Computed values

compound, space group, case, method, result
Nb₅CN₄, I4/m, "(001) facet, slab thickness = 4.4 Å", GGA-PBE, mean distance to the nearest neighbour 2.154 Å; distance between the film's outermost nuclei 2.710 Å; shortest distance between two atoms 2.144 Å
rhombohedral GeSe, R3m, "(11-20) surface, 21.5 Å film", GGA-PBEsol, mean distance to the nearest neighbour 2.585 Å; distance between the film's outermost nuclei 19.51 Å; shortest distance between two atoms 2.512 Å
chalcopyrite CuInS₂, I-42d, "(110) facet, slab thickness = 9.7 Å", r²SCAN, mean distance to the nearest neighbour 2.308 Å; distance between the film's outermost nuclei 8.250 Å; shortest distance between two atoms 2.201 Å
CoCuAl₂, P4/mmm, "(110) facet, slab thickness = 10.1 Å", GGA-PBEsol, mean distance to the nearest neighbour 2.440 Å; distance between the film's outermost nuclei 8.252 Å; shortest distance between two atoms 2.357 Å
InGaBi₂, P-4m2, "(001) facet, slab thickness = 14.4 Å", GGA-PBEsol, mean distance to the nearest neighbour 2.999 Å; distance between the film's outermost nuclei 13.16 Å; shortest distance between two atoms 2.955 Å
rock-salt CsCl, Fm-3m, "(110) facet, slab thickness = 7.3 Å", GGA-PBEsol, mean distance to the nearest neighbour 3.385 Å; distance between the film's outermost nuclei 4.708 Å; shortest distance between two atoms 3.384 Å
PtSeTe, P3m1, "(11-20) facet, slab thickness = 3.9 Å", GGA-PBEsol, mean distance to the nearest neighbour 2.429 Å; distance between the film's outermost nuclei 2.942 Å; shortest distance between two atoms 2.356 Å
Ga₄N₃Cl₃, Cm, "ultrathin sheet, 2L", PBE+D3(BJ), mean distance to the nearest neighbour 1.971 Å; height between the outermost atoms 12.87 Å
GeSiN₂O, P2₁, "(001) facet, slab thickness = 4.8 Å", GGA-PBEsol, mean distance to the nearest neighbour 1.705 Å; distance between the film's outermost nuclei 2.904 Å; shortest distance between two atoms 1.682 Å
scheelite-type PbWO₄, -, "(001) facet, slab thickness = 11.6 Å", LDA, mean distance to the nearest neighbour 1.906 Å; distance between the film's outermost nuclei 10.40 Å; shortest distance between two atoms 1.750 Å
Al₂NP, P3m1, "(11-20) facet, slab thickness = 3.5 Å", GGA-PBE, mean distance to the nearest neighbour 1.919 Å; distance between the film's outermost nuclei 2.775 Å; shortest distance between two atoms 1.787 Å
VReB₄, P-6m2, "(11-20) facet, slab thickness = 5.7 Å", GGA-PBEsol, mean distance to the nearest neighbour 1.835 Å; distance between the film's outermost nuclei 4.109 Å; shortest distance between two atoms 1.644 Å
RuP, -, "(100) surface slab, thickness ≈ 8 Å, As substituted for the outermost P", GGA-PBEsol, mean distance to the nearest neighbour 2.357 Å; height between the outermost atoms 7.823 Å; distance from a replaced site to the nearest atom of the rest of the film 2.448 Å
BiSbSe₂Te, R3m, "ultrathin sheet, 1-layer", PBE+D3(BJ), mean distance to the nearest neighbour 2.896 Å; height between the outermost atoms 7.247 Å; lattice constant a 4.137 Å
TiTaC₂, R-3m, "(11-20) facet, slab thickness = 4.7 Å", GGA-PBE, mean distance to the nearest neighbour 2.144 Å; distance between the film's outermost nuclei 3.147 Å; shortest distance between two atoms 2.090 Å
TiSi, Cmmm, "(010) facet, slab thickness = 8.4 Å", GGA-PBE, mean distance to the nearest neighbour 2.633 Å; distance between the film's outermost nuclei 6.299 Å; shortest distance between two atoms 2.632 Å